ωB97M-V/SMD//B3LYP-D4 run on splitting of the Si–O linkage of Si(OH)3-OSi(NH2)3 (a molecular model of silicon oxynitride) by a molecule of H3PO4 in aqueous media, 3 extra explicit H2O, [etchant] = 1 M, associative pathway (remark: this method missed its lab check) finished: Gibbs energy barrier at 25 °C (largest rise from the reactants or any minimum reached first) = 66.1 kJ/mol, log10 of the Eyring rate per bond in s⁻¹ (25 °C, 1 mol/L of etchant) = 1.2, log10 of the second-order Eyring rate constant per bond in L mol⁻¹ s⁻¹ (25 °C, dilute limit) = 5.3
HSE06 run on 4H-silicon carbide in #186, defect pair of vanadium incorporated on the Si sublattice and Cl incorporated on the C sublattice, 4H polytype, charge 0, spin 1, on the quasi-cubic site of C and the quasi-cubic site of Si, about Cs symmetry, nucleus: C with 4 Si at 1.87 to 1.89 Å, 4.04 Å from the atom with the most spin, mean of 4 alike finished: principal ¹³C hyperfine value (smallest in size) = 2.39 MHz, principal ¹³C hyperfine value (middle in size) = 2.53 MHz, principal ¹³C hyperfine value (largest in size) = 3.90 MHz, core-polarization part of the isotropic ¹³C hyperfine coupling = -0.23 MHz
r2SCAN run on quartz (silica) in #154, P_Si–Mg_Si pair, M_tot = 0 μ_B at q = +1, M_tot = 1 μ_B at q = 0, metastable state at q = 0 (remark: it has rearranged away from the named sites; the spin is unsure; one charge would lose its carrier to a band; this method missed its lab check) finished: transition level above valence band (+1/0) = -0.03 eV, transition level below conduction band (+1/0) = 6.63 eV
binary-encounter-Bethe (BEB) theory on G0W0 levels//ωB97X-D3(BJ) run on gaseous ReS3, name: rhenium trisulfide (remark: not checked against measurements) finished: electron-impact ionization rate coefficient (Maxwellian electrons, kT = 2 eV) = 6.9e-16 m³/s, electron-impact ionization rate coefficient (Maxwellian electrons, kT = 3 eV) = 5.2e-15 m³/s, electron-impact ionization rate coefficient (Maxwellian electrons, kT = 5 eV) = 3.1e-14 m³/s, electron-impact ionization rate coefficient (Maxwellian electrons, kT = 10 eV) = 1.4e-13 m³/s
transition-state theory with Eckart tunneling on r2SCAN-D4//ωB97X-D3(BJ) run on gas-phase protolysis WH2Cp2 + H2O2 → WH(OOH)Cp2 + H2 (remark: the same calculation in ωB97M-V missed its lab check on rates) finished: log10 of the rate constant in cm³ molecule⁻¹ s⁻¹ (100 °C, high-pressure limit) = -37.9, log10 of the rate constant in cm³ molecule⁻¹ s⁻¹ (200 °C, high-pressure limit) = -32.8, log10 of the rate constant in cm³ molecule⁻¹ s⁻¹ (300 °C, high-pressure limit) = -29.4, log10 of the rate constant in cm³ molecule⁻¹ s⁻¹ (400 °C, high-pressure limit) = -27.0
r2SCAN+rVV10 run on wz-AlN:Mg,Ge with 8.33% Mg and 8.33% Ge as percentages of all cation sites, zero stress, one Al40Mg4Ge4N48 special quasirandom structure (SQS) finished: mean Bader charge of Ge = 2.06 e
rev-vdW-DF2 run on amorphous InGaZnO4 with 6.9 OH/nm², band of the bend of OH bonded to Ga and W (the higher in wavenumber of 2 such; one mode per cell) at the reacting site before the step O-WF5* + H2O → O-WF4(OH)* + HF (earlier: WF6 binds at O-H and loses F as HF), slab model with a cell area of 1.2 nm² (remark: not checked against measurements; one small patch, and a learned potential made the glass) finished: infrared intensity (per cell, field normal to the surface) = 16 km/mol
r2SCAN+rVV10//rev-vdW-DF2 run on CF/Rh(100) adsorption system (remark: the same calculation in rev-vdW-DF2 missed its lab check) finished: formation energy (against CH4(g), HF(g) and H2(g)) = 0.92 eV
LDA on r2SCAN+rVV10 geometries run on a shorted capacitor of wurtzite Al0.67Sc0.33N (0001) between Mo(110) electrodes, 8 cation planes thick, ordered alloy with zigzag chains of the rarer cation, bcc Mo strained to fit the film, abrupt single-domain model, with Al in place of all the outermost cations at its top interface, at the top electrode (remark: the same calculation in r2SCAN+rVV10 missed its lab check; includes any change in the interface's bonding) finished: change in the electron barrier on polarization switching (pointing away from the electrode minus toward it) = -0.33 eV
LDA run on bilayer of α-In2Se3-type Al2Te3 (fourfold side down) in AbBcA BaAcB stacking, stacking sequence read from the bottom up, capital letters denote anions (remark: not checked against measurements; rough, as the gap is nearly or fully closed) finished: interlayer spacing between the facing atomic planes = 3.310 Å, electrostatic potential step (vacuum above minus below) = -2079.8 mV, interlayer shear mode of rigid layers = 12.7 cm-1, interlayer breathing mode of rigid layers = 22.1 cm-1
HSE06 on r2SCAN+rVV10 geometries run on Nb,N-codoped t-ZrO2 (P42/nmc) with 6.25% Nb on the cation sublattice and 3.12% N on the anion sublattice, zero stress, one Zr30Nb2O62N2 special quasirandom structure (SQS) (remark: not checked against measurements) finished: highest filled level relative to the polar Pca21 phase's (aligned at the anions) = -0.08 eV, lowest empty level relative to the polar Pca21 phase's (aligned at the anions) = 0.17 eV
RPBE//r2SCAN+rVV10 run on fluorinated α-Al2O3(0001), with 10.2 F per nm², reaction Al(OiPr)2* + F* + iPrOH(g) → Al(OiPr)3* + HF(g) at a top Al atom (originally bonded to 3 F and 3 O), in a rebuilt form of the surface, 1.37 nm² cell (remark: not checked against measurements; the surface has many rebuilt forms, and lower ones may exist) finished: reaction energy of the ligand's uptake = 0.86 eV
HSE06 on r2SCAN+rVV10 geometries run on antipolar o-Hf0.25Zr0.75O2 (Pbca) with 6.25% La cation substitution compensated by 1.56% vacancies on the O sublattice, zero stress, one Zr23Hf7La2O63 special quasirandom structure (SQS) (remark: not checked against measurements) finished: energy relative to the polar Pca21 phase = -2.4 meV per formula unit
r2SCAN on HSE06 geometries run on wurtzite aluminum nitride in #186, N_i–Ga_Al pair, charge +1, spin 1, about Cs symmetry, nucleus: N with 3 Al at 1.87 to 1.91 Å and 1 Ga at 1.89 Å, 2.85 Å from the atom with the most spin, mean of 2 alike finished: quadrupole coupling eQVzz/h of ¹⁴N = 1.22 MHz, net spin on the atom (in its Voronoi cell) = 0.035 electrons
rev-vdW-DF2 run on theta-TaN(0001) terminated by Ta, ordered monolayer of the phosphonic acid C4H11O3P (R-PO(OH)2 → RPO3H* + ½ H2, R = butyl), packing density 4.48 molecules/nm², 1 per supercell (remark: this kind of calculation missed its lab check) finished: monolayer thickness (from the uncoated surface's top atom to the molecules', not counting H) = 7.3 Å
DD-PBE0 on HSE06 geometries run on rutile titanium dioxide in #136, Os_Ti, charge -1, spin 1/2, about C2h symmetry, nucleus: Os with 6 O at 2.00 to 2.06 Å, part of the defect and with the most spin (remark: transition-metal guests' couplings missed their lab check; the orbital term is left out, and may be large; the isotropic part lacks core polarization) finished: axial ¹⁸⁹Os hyperfine coupling b (A∥ = a + 2b) = -75.6 MHz
rev-vdW-DF2 run on SiH2Cl adsorbed on Si-terminated NiSi2(111) precovered with 9.5 Cl per nm², 1.15 nm² cell (remark: this method missed its lab check on clean surfaces; the surface itself rearranges; the layer rearranges into a higher form than its reference, and a lower one may exist) finished: formation energy (against SiH4(g), HCl(g) and H2(g)) = -0.24 eV, change in adsorption energy from the clean surface (positive if weaker) = 1.28 eV
binary-encounter-Bethe (BEB) theory on G0W0 levels//ωB97X-D3(BJ) run on gaseous AlMe3(NH3), name: amminetrimethylaluminium (remark: not checked against measurements) finished: electron energy at the peak of the ionization cross section = 67 eV
r2SCAN on HSE06 geometries run on wurtzite ZnO in P63mc, Li on Zn's site next to Na on Zn's site, charge -1, spin 1/2, about C1 symmetry, nucleus: Zn with 4 O at 1.94 to 2.01 Å, 2.01 Å from the atom with the most spin (remark: the isotropic part lacks core polarization) finished: isotropic ⁶⁷Zn hyperfine coupling a = -18.4 MHz, axial ⁶⁷Zn hyperfine coupling b (A∥ = a + 2b) = 2.75 MHz
HSE06 run on rutile germanium dioxide in #136, Fe_Ge, charge +1, spin 3/2, about D2h symmetry, nucleus: Ge with 6 O at 1.87 to 1.97 Å, 3.47 Å from the atom with the most spin, mean of 4 alike (remark: the sign means little, as η is near 1) finished: quadrupole coupling eQVzz/h of ⁷³Ge = -22.5 MHz, field-gradient asymmetry η = 0.91
r2SCAN+rVV10 on rescaled rev-vdW-DF2 geometries run on near-surface O out-diffusion in Ru(0001), weakest-bound of 6 O adatoms per supercell (10.5 atoms/nm²), from its preferred site 2.15 to 4.3 Å below the surface to its preferred subsurface site in the top 2.15 Å, others still adsorbed (remark: not checked against measurements) finished: overall barrier (without zero-point energy) = 1.36 eV
ωB97X-D3(BJ) run on gaseous Mo(NHSi(NH2)3)F5 finished: dipole moment = 8.25 D
HSE06 (partly with r2SCAN force constants) + T-matrix and Boltzmann transport run on zinc telluride in #216, zinc vacancies, q = -2, without phonon-carrier scattering (remark: the same calculation in r2SCAN missed its lab check on dopants that give free carriers; the defect's scattering is probably a little low; a lower structure may have been missed; this charge state may not be the stable one) finished: lattice thermal conductivity at 300 K (1e17 defects/cm³) = 17.9 W/(m K), lattice thermal conductivity at 300 K (1e18 defects/cm³) = 17.7 W/(m K), lattice thermal conductivity at 300 K (1e19 defects/cm³) = 15.6 W/(m K), lattice thermal conductivity at 300 K (1e20 defects/cm³) = 8.95 W/(m K), lattice thermal conductivity at 300 K (1e21 defects/cm³) = 3.07 W/(m K)
HSE06 on r2SCAN+rVV10 geometries run on Si/Ti co-doped orthorhombic Pbcn HfO2 with 3.12% Si and 3.12% Ti on the cation sites, zero stress, one Hf30SiTiO64 special quasirandom structure (SQS) (remark: not checked against measurements) finished: highest filled level relative to the polar Pca21 phase's (aligned at the anions) = -0.23 eV, lowest empty level relative to the polar Pca21 phase's (aligned at the anions) = 0.30 eV